First-principles data

Within AM05, Rb2SiF2Cl4 (space group C2/m) (remark: doubtful) is found to have a harmonic average of the effective mass of holes over crystal directions of 1.540 m_e.
Within TPSS, GaAl3SbAs3 (space group R3m) is found to have a harmonic average of the effective mass of holes over crystal directions of 0.188 m_e.
CsNaO (space group P4/nmm) was studied in TPSS (remark: doubtful), where its harmonic average of the effective mass of holes over crystal directions equals 1.452 m_e.
Li2CdSnSeSTe2 (space group Cm) was studied in PBEsol (remark: doubtful), where its harmonic average of the effective mass of holes over crystal directions equals 0.555 m_e.
Within WC, Ba2Ca3Bi2O2 (space group P-4m2) is found to have a harmonic average of the effective mass of holes over crystal directions of 0.192 m_e and a highest Γ-point phonon frequency of the simulation cell of 426.3 cm-1.
Within LDA, Ca2SnSe2S (space group Imm2) is found to have a harmonic average of the effective mass of holes over crystal directions of 0.264 m_e, a Voigt–Reuss–Hill shear modulus of 34.91 GPa, a Hill-averaged Young's modulus of 87.69 GPa, a νH of 0.256 and a longitudinal acoustic velocity (polycrystalline average) of 4.909 km/s.
Li2AgPS4 (space group I-42m) was studied in optB88-vdW, where its harmonic average of the effective mass of holes over crystal directions equals 1.043 m_e.
Within rSCAN, BaSr3S4 (space group P4/mmm) is found to have a harmonic average of the effective mass of holes over crystal directions of 0.574 m_e.
Ba2H3Cl (space group P-3m1) was studied in mBEEF (remark: doubtful), where its harmonic average of the effective mass of holes over crystal directions equals 0.503 m_e.
Ca2AlBiO6 (space group R3) was studied in MS-PBEl (remark: doubtful), where its harmonic average of the effective mass of holes over crystal directions equals 3.417 m_e.
Within LDA, Mg2Zn3SSe4 (space group R3m) is found to have a harmonic average of the effective mass of holes over crystal directions of 0.319 m_e.
NaLiSeO4 (space group I-4) was studied in PBEsol (remark: doubtful), where its harmonic average of the effective mass of holes over crystal directions equals 8.254 m_e.